Simulation summary

We ran r²SCAN with half a core hole on the O atom (of those within 4 Å) whose 1s level changes most at an O vacancy (charge +2) in amorphous In-Ga-Zn oxide (In:Ga:Zn = 4:2:3) (remark: such values missed their lab check; a learned potential made the glass; some sites aren't minima in HSE06; some sites include a lasting rearrangement of the glass) and found that its O K-edge absorption centroid shift relative to the same atom without the defect, averaged over 16 sites is -0.14 eV, its ΔE_centroid (O K-edge XAS, same atom with defect minus without, min over 16 sites) is -0.60 eV, its O K-edge absorption centroid shift relative to the same atom without the defect, maximum over 16 sites is 0.43 eV and its 1σ dispersion of the change in X-ray absorption centroid position at the oxygen K edge over 16 sites is 0.25 eV.

We ran LAK with a full core hole on r²SCAN geometries on the O atom (of those within 4 Å) whose 1s level changes most at an O vacancy (charge 0) in amorphous In-Ga-Zn-O (In:Ga:Zn = 1:3:2) (remark: such values missed their lab check; a learned potential made the glass) and found that its O K-edge absorption centroid shift relative to the same atom without the defect, averaged over 16 sites is -0.03 eV, its ΔE_centroid (O K-edge XAS, same atom with defect minus without, min over 16 sites) is -0.39 eV, its O K-edge absorption centroid shift relative to the same atom without the defect, maximum over 16 sites is 0.38 eV, its 1σ dispersion of the change in X-ray absorption centroid position at the oxygen K edge over 16 sites is 0.20 eV, its shift in the centre of gravity of the O K-edge absorption with respect to the same atom in the absence of the defect, mean across the 4 sites with 2 Ga and 1 Zn bonded neighbours is 0.10 eV and its shift in the centre of gravity of the O K-edge absorption with respect to the same atom in the absence of the defect, mean across the 3 sites with 1 Ga and 3 Zn bonded neighbours is 0.04 eV.